DFT results

At the r2SCAN+rVV10 level, Ag (110) on top of Nb₂₁S₈ (110) shows a work of separation of 2.77 J/m², a shortest distance across of 2.74 Å and a contact potential of 0.604 eV.